Computed values

Pnma LaRhO3(100) on Pnma NdGaO3(001); r2SCAN+rVV10 with HSE06 band edges (remark: 4f levels left out); valence-band offset (LaRhO3 minus NdGaO3) 1.64 eV; conduction-band offset (LaRhO3 minus NdGaO3) -1.88 eV
I-42m Zr3GeO8(001) on Pnna GeAsSe(001); r2SCAN+rVV10 with HSE06 band edges; valence-band offset (Zr3GeO8 minus GeAsSe) -1.86 eV; conduction-band offset (Zr3GeO8 minus GeAsSe) 1.57 eV
hexagonal AlN(10-10)/tetragonal AuI(001) interface; r2SCAN+rVV10 with HSE06 band edges; valence-band offset (AlN minus AuI) -1.43 eV; conduction-band offset (AlN minus AuI) 2.12 eV
P63/mmc MoS2(0001) on P63mc CdS(0001)A; r2SCAN+rVV10 with HSE06 band edges; valence-band offset (MoS2 minus CdS) 0.186 eV; conduction-band offset (MoS2 minus CdS) -0.560 eV
scheelite CaWO4(001)/tetragonal CaO2(001) interface; r2SCAN+rVV10 with HSE06 band edges; valence-band offset (CaWO4 minus CaO2) -2.25 eV; conduction-band offset (CaWO4 minus CaO2) -1.77 eV
trigonal La2O3(0001)/trigonal CaMg2N2(0001) interface; r2SCAN+rVV10 with HSE06 band edges; valence-band offset (La2O3 minus CaMg2N2) -2.75 eV; conduction-band offset (La2O3 minus CaMg2N2) -0.786 eV
hexagonal MoTe2(0001)/monoclinic NdSe2(100) interface; r2SCAN+rVV10 with HSE06 band edges (remark: 4f levels left out); valence-band offset (MoTe2 minus NdSe2) 0.269 eV; conduction-band offset (MoTe2 minus NdSe2) 1.03 eV
Pm-3m KMgF3(100) on Pm-3m KZnF3(100); r2SCAN+rVV10 with HSE06 band edges; valence-band offset (KMgF3 minus KZnF3) -1.26 eV; conduction-band offset (KMgF3 minus KZnF3) 2.16 eV
cubic BaSnO3(110)/perovskite SrBiO3(010) interface; r2SCAN+rVV10 with HSE06 band edges; valence-band offset (BaSnO3 minus SrBiO3) -1.76 eV; conduction-band offset (BaSnO3 minus SrBiO3) -0.262 eV
Cmcm CaSO4(001) on Fm-3m CaF2(111); r2SCAN+rVV10 with HSE06 band edges; valence-band offset (CaSO4 minus CaF2) 1.15 eV; conduction-band offset (CaSO4 minus CaF2) -0.122 eV
anti-Ruddlesden-Popper Ca4P2O(110)/rhombohedral KLaO2(0001) interface; r2SCAN+rVV10 with HSE06 band edges; valence-band offset (Ca4P2O minus KLaO2) 2.53 eV; conduction-band offset (Ca4P2O minus KLaO2) -0.565 eV
cubic CdSe(110)/cubic Dy2O3(110) interface; r2SCAN+rVV10 with HSE06 band edges (remark: 4f levels left out); valence-band offset (CdSe minus Dy2O3) 1.10 eV; conduction-band offset (CdSe minus Dy2O3) -3.00 eV
monoclinic ZrS3(001)/α-Li3N(10-10) interface; r2SCAN+rVV10 with HSE06 band edges; valence-band offset (ZrS3 minus Li3N) -1.21 eV; conduction-band offset (ZrS3 minus Li3N) -1.25 eV
tetragonal MgF2(110)/cubic KCl(110) interface, lattice match 4; r2SCAN+rVV10 with HSE06 band edges; valence-band offset (MgF2 minus KCl) -1.90 eV; conduction-band offset (MgF2 minus KCl) 1.14 eV
trigonal BaMg2Sb2(10-11)/trigonal BaMg2Bi2(10-11) interface; r2SCAN+rVV10 with HSE06 band edges; valence-band offset (BaMg2Sb2 minus BaMg2Bi2) -0.681 eV; conduction-band offset (BaMg2Sb2 minus BaMg2Bi2) -0.0855 eV
cubic KBr(100)/rhombohedral Y6WO12(01-12) interface, lattice match 2; r2SCAN+rVV10 with HSE06 band edges; valence-band offset (KBr minus Y6WO12) -0.287 eV; conduction-band offset (KBr minus Y6WO12) 0.812 eV